Calculated properties

crystal; space group; system; functional; remark; result
SnGeSe2; -; sheet; PBE0@PBE; -; ionization potential 5.36 eV
LuIn3(111) surface; Pm-3m; d_slab = 7.8 Å; DFT (PBE); doubtful: it includes the strain energy of another functional's geometry; surface energy 0.64 J/m²
Li4AlGa3O8; P1; -; HSE06@PBE; -; calculated band gap 5.45 eV
HfIr3; Pm-3m; (111) surface, 6.8 Å film; DFT (PBEsol); -; density of states within about 0.2 eV of the Fermi level 1.121 states/eV per atom
WMoSe4; P-6m2; neutral W_i, 24-atom simulation cell, with respect to the elemental phases; MACE-MPA-0+D3(BJ) (machine-learned potential); -; formation energy 2.88 eV
Th2SeS5; Pm; nanosheet, number of layers: 1; r2SCAN+rVV10; -; hole mass (harmonic mean over directions) 0.712 m_e
MoGeSi; I4mm; -; PET-OMat-S (machine-learned potential); -; volume 14.4 Å³ per atom
β-Sn; I41/amd; (110) surface, 6.2 Å film; DFT (PBEsol); -; "mean distance to the nearest neighbour 2.972 Å; distance between the film's outermost nuclei 3.993 Å; shortest distance between two atoms 2.972 Å"
pyrite-type ZnSe2(110) surface; -; d_slab = 4.4 Å; MACE-MPA-0+D3(BJ) (machine-learned potential); -; surface energy 0.48 J/m²
GeSe2(100) surface; Fdd2; d_slab = 12.8 Å; DFT (PBE); -; electron affinity 4.25 eV
GaPO4(100) surface; I-4; d_slab = 10.0 Å; DFT (LDA); -; electron affinity 5.70 eV
W2GeSi3(010) surface; Amm2; d_slab = 6.9 Å; rSCAN; doubtful: it includes the strain energy of another functional's geometry; surface energy 2.19 J/m²